- Ba4ZrTaRu2O12 (R-3m, no. 166), biaxially strained by +0.5% in the (0001) plane: r²SCAN magnetization M 0.15 μB/atom
- Pt4GeTe5 (R-3m, no. 166), biaxially strained by +1.2% in the (11-20) plane: PET-OMat-S (machine-learned potential) average volume per atom 22.8 Å³ per atom
- ordered CaSrSi0.5Ge0.5 (P-4m2, no. 115): r²SCAN elastic stiffness coefficient c33 77.97 GPa, elastic stiffness coefficient c44 16.12 GPa, VRH Poisson's ratio 0.240, longitudinal acoustic velocity (polycrystalline average) 4.662 km s⁻¹, isotropic aggregate VS 2.727 km s⁻¹, Debye temperature ΘD from the average sound velocity 277.9 K
- Rb2NaFeH6 (P-3m1, no. 164): PBEsol+SOC magnetization M 0.10 μB/atom
- Ti2Cu3 (P4/nmm, no. 129), ε_biax = +3.6% in the (001) plane, all other strains zero: GGA-PBEsol magnetization M 0.06 μB/atom
- FeNiB2 (Imma): r2SCAN+rVV10 electronic density of states near the Fermi level (within about 0.2 eV) 0.340 states/eV per atom, spin polarisation near the Fermi level -32.57 %, maximum local spin moment 1.148 Bohr magnetons
- TaMo7 (P4/mmm, no. 123): PET-MAD-S 1.6 (machine-learned potential) (remark: without LO-TO splitting) highest Γ-point phonon frequency 223 cm^-1
- PbCa2CuSi2O8 (P-3m1), on the lattice of BaCa2CuSi2O8: GGA-PBEsol electronic density of states near the Fermi level (within about 0.4 eV) 0.183 states/eV per atom, spin polarisation near the Fermi level -95.71 %, maximum local spin moment 0.687 Bohr magnetons
- C12H16NiO2S8 (P-1, no. 2): HSE06+D3(BJ) average electron effective mass 2.11 m_0
- C3H6N8 (P-1, no. 2): DSH computed minimum vertical band gap 7.038 eV
- Li2MgI4 (Cmmm): HSE (remark: doubtful: two programs disagree under PBEsol) directional harmonic mean hole mass ⟨1/mh*⟩⁻¹ 0.736 m_0
- Zn3STe2 (C222, no. 21): MACE-MPA-0 (machine-learned potential) VRH shear modulus G 25.28 GPa, VRH Young's modulus 65.97 GPa, VRH Poisson's ratio 0.305, longitudinal acoustic velocity (polycrystalline average) 3.997 km s⁻¹, isotropic aggregate VS 2.118 km s⁻¹, Debye temperature ΘD from the average sound velocity 245.2 K